Ca-substituted perovskite BaZrO3 (2 Ca on Ba sites per 8 formula units), one quasi-random cell, stress-free, space group Pmm2, pseudocubic axes a ≤ b ≤ c by PBEsol (remark: the same calculation in PBEsol on the r2SCAN+rVV10 structure missed its lab check) → ε_∞,aa 4.88, ε_∞ along b 4.87, cc component of the high-frequency dielectric tensor ε_∞ 4.93
gaseous IrF4 by PBE0-D3(BJ) → molecular dipole 0.00 D, highest occupied molecular orbital eigenvalue, ε_HOMO -10.01 eV, calculated HOMO-LUMO separation 4.21 eV, ZPE correction to the electronic energy 23.8 kJ/mol, standard absolute molar entropy, 298 K 332 J/(mol K), harmonic wavenumber of the strongest infrared band 731 cm^-1